Simulation summary

When PH3 on θ-CuAl2(101), Al/Cu termination is calculated with detailed balance with unit sticking on r²SCAN+rVV10//rev-vdW-DF2 (remark: the same calculation in rev-vdW-DF2 missed its lab check on binding energies), the log10 of the rate constant for desorption in s⁻¹ at 200 °C is 8.0, the log10 of the rate constant for desorption in s⁻¹ at 300 °C is 9.3 and the log10 of the rate constant for desorption in s⁻¹ at 400 °C is 10.1.

We ran detailed balance with unit sticking on optB88-vdW//rev-vdW-DF2 on Al(CH3)3 adsorbed on Al-terminated D023-ZrAl3(110) (remark: the same calculation in rev-vdW-DF2 missed its lab check on binding energies; some starts fell apart, so it may be short-lived) and found that its log10 of the rate constant for desorption in s⁻¹ at 200 °C is 6.4, its log10 of the rate constant for desorption in s⁻¹ at 300 °C is 8.4 and its log10 of the rate constant for desorption in s⁻¹ at 400 °C is 9.8.

We ran detailed balance with unit sticking on RPBE//rev-vdW-DF2 on atomic Cl adsorbed on Al/Ru-terminated RuAl(110) (remark: the same calculation in rev-vdW-DF2 missed its lab check on binding energies) and found that its log10 of the rate constant for desorption in s⁻¹ at 200 °C is -18.6, its log10 of the rate constant for desorption in s⁻¹ at 300 °C is -12.8 and its log10 of the rate constant for desorption in s⁻¹ at 400 °C is -8.8.

We ran detailed balance with unit sticking on RPBE//rev-vdW-DF2 on AlH2Cl adsorbed on Al-terminated Ni2Al3(10-11) (remark: the same calculation in rev-vdW-DF2 missed its lab check on binding energies) and found that its log10 of the rate constant for desorption in s⁻¹ at 200 °C is -1.6, its log10 of the rate constant for desorption in s⁻¹ at 300 °C is 1.6 and its log10 of the rate constant for desorption in s⁻¹ at 400 °C is 3.8.

We ran detailed balance with unit sticking on rev-vdW-DF2 on Al(CH3)I2 adsorbed on Al/Cu-terminated η2-CuAl(001) (axes b < c < a) (remark: this method missed its lab check on binding energies) and found that its log10 of the rate constant for desorption in s⁻¹ at 200 °C is -6.0, its log10 of the rate constant for desorption in s⁻¹ at 300 °C is -1.9 and its log10 of the rate constant for desorption in s⁻¹ at 400 °C is 0.9.

When CH3NCH2(ads) on CoSi2(110) with Co/Si termination is calculated with detailed balance with unit sticking on optB88-vdW//rev-vdW-DF2 (remark: the same calculation in rev-vdW-DF2 missed its lab check on binding energies), the log10 of the rate constant for desorption in s⁻¹ at 200 °C is -2.7, the log10 of the rate constant for desorption in s⁻¹ at 300 °C is 0.8 and the log10 of the rate constant for desorption in s⁻¹ at 400 °C is 3.2.